Calculated properties

[r2SCAN] O3-RhNaO₂, temperature: 300, grain: 20: four-phonon scattering fraction for heat-carrying modes at 300 K from the Boltzmann transport equation with r2SCAN = 13 %, MFP below which phonons contribute 50% of κ_lat at 300 K (r²SCAN, BTE) = 76.1 nm
[r2SCAN] CaBa₈Te₃O₁₈ in C2/c, monoclinic, temperature: 300: four-phonon scattering fraction for heat-carrying modes at 300 K from the Boltzmann transport equation with r2SCAN = 19 %, MFP below which phonons contribute 50% of κ_lat at 300 K (r²SCAN, BTE) = 3.7 nm